Computed values

* reaction cod* + O* → cyclo[CCH2CH2CHCHCH2CH2CH]* + OH* on Ir(111), cod: 1,5-cyclooctadiene: RPBE//rev-vdW-DF2 (remark: not checked against measurements) ΔE of reaction with adsorbates at infinite separation -0.15 eV
* CHCHCHCHCO* → CCHCHCHCO* + H* on Rh(111): rev-vdW-DF2 (remark: not checked against measurements) ΔE of reaction with adsorbates at infinite separation 0.01 eV
* reaction NH3* + Cl* → NH2* + HCl* on Ni/Si-terminated NiSi(010) (axes b < a < c): RPBE//rev-vdW-DF2 (remark: not checked against measurements) ΔE of reaction with adsorbates at infinite separation 1.22 eV
* amorphous SiO2 surface with an OH density of 4.1 nm⁻², reaction [C4H9O3P]H* + HfI4 → [C4H9O3P]HfI3* + HI at a full inhibitor layer of butylphosphonic acid (bound by BuPO3H2 + OH* → PC4H10O3* + H2O; 3.4 per nm²), less one molecule per cell,, lateral cell area: 1.45 nm²: ωB97M-V//r2SCAN+rVV10 (remark: not checked against measurements; a chelated product may be lower; one patch of a glass that a learned potential made; the slab has a lower form) overall energy change of reaction from isolated reactants to isolated products -1.46 eV
* amorphous TiO2, reaction Ti-O + H2O → Ti-OH + H-O of one molecule with one Ti-O bond, mean over 3 typical bonds: rev-vdW-DF2 on r2SCAN+rVV10 geometries (remark: the same calculation in r2SCAN+rVV10 missed its lab check on reaction energies; a learned potential made the glass; the search is unsure in glasses with a metal; at some sites the attacked bond doesn't fully break) E(product) − E(empty glass) − E(free molecule) 0.64 eV
* amorphous Si3N4 with 4.3 NH2 and 4.3 NH per nm², reaction C2H2N3* + H* → triazole at a full inhibitor layer of 1,2,4-triazole (bound by triazole + NH2* → C2H2N3* + NH3; 3.4 per nm²), 1.16 nm² cell: r2SCAN+rVV10 (remark: this method missed its lab check on layers' densities and losses; its edge-sharing tetrahedra may be unusually reactive; one patch of a glass that a learned potential made; the slab has a lower form) reaction energy to the adsorbed products 1.72 eV, energy of reaction to the separated products 3.76 eV, gaseous product desorption energy 2.05 eV
* reaction Ru(tmm)* → Ru(CH2C(CH)CH2)* + H* on Ru/Si-terminated CsCl-type RuSi(110), tmm: trimethylenemethane: rev-vdW-DF2 (remark: this method puts whole depositions too far uphill) ΔE of reaction with adsorbates at infinite separation 0.26 eV
* reaction Co(CH2CHCH2)* → Co* + CH2CHCH2* on Co/Si-terminated CoSi(100) precovered with 15.4 Si per nm², simulation cell of 1.17 nm² in the surface plane: rev-vdW-DF2 (remark: this method puts whole depositions too far uphill; the surface itself rearranges; the layer rearranges into a higher form than its reference, and a lower one may exist) ΔE of reaction with adsorbates at infinite separation -1.26 eV